DFT results

Crystal; Space group; Case; Method; Result; measured
HfScRh2Cu2Si4; C222; -; DFT-PBEsol; "longitudinal speed of sound in a polycrystal 5.741 km/s; transverse speed of sound in a polycrystal 2.848 km/s; elastic Debye temperature 390.2 K"; -
rhombohedral ordered Cd0.6Zn0.4Te; R3m, rhombohedral; -1.5% uniaxial strain along [11-20]; PET-OMat-S (machine-learned potential); volume 33.4 Å³/atom; -
tetragonal Ta8Co3C (tantalum cobalt carbide); P422, tetragonal; -; DFT (LDA); density of states within about 0.4 eV of the Fermi level 0.852 states/eV per atom; -
monoclinic Mo3S3Se2Te; Cm, monoclinic; +1.5% biaxial strain in the (001) plane; HSE06+D3(BJ); volume 18.9 Å³/atom; -
tetragonal CuLaOTe; P4/nmm, tetragonal; -; LAK; computed smallest direct gap 1.585 eV; band gap 2.31 eV (P4/nmm, 298 K, bulk)
cubic RaTe (radium telluride); Fm-3m, cubic; -; SCAN+rVV10; volume 46.9 Å³/atom; -
tetragonal intermetallic PdRh3; P4/mmm, tetragonal; -; DFT-r2SCAN; "density 12.29 g/cm³; mean distance to the nearest neighbour 2.671 Å; lattice constant a 2.703 Å; lattice constant c 7.674 Å; mean distance from the Pd site to its 12 nearest neighbours 2.740 Å"; -
cubic CsKTe (cesium potassium telluride); F-43m, cubic; -; MACE-MPA-0+D3(BJ) (machine-learned potential); energy of formation -1.00 eV/atom; -
cubic intermetallic Pt3Rh; Pm-3m, cubic; at 6 GPa; MS0; "density of states within about 0.2 eV of the Fermi level 1.595 states/eV per atom; mean Fermi velocity 3.484 10⁵ m/s"; -
monoclinic ordered W0.5Mo0.5; P21/m, monoclinic; -; DFT-r2SCAN; volume 15.8 Å³/atom; -
trigonal CsSrTlI6 (cesium strontium thallium iodide); P312, trigonal; on the lattice of CsSrInI6; M05; computed band gap 2.91 eV; -
tetragonal intermetallic Ta2Pt3; I4/mmm, tetragonal; -; AM05; density of states within about 0.2 eV of the Fermi level 0.892 states/eV per atom; -